Computed values

r²SCAN+D3(BJ) run on orthorhombic LaScO3 finished: formation energy from the elements = -3.89 eV/atom
optB88-vdW run on ScGaN2 (No. 166) (remark: doubtful: it includes the strain energy of another functional's geometry) finished: formation energy from the elements = -1.12 eV/atom